DFT results

CaAl2C2 (space group P-3m1) was studied in optPBE-vdW, where its Debye temperature from elastic constants equals 836.5 K.
Sn₃BaTe₄ (space group No. 221) was studied in PET-OMAD-S (machine-learned potential), where its Debye temperature from elastic constants equals 179.8 K.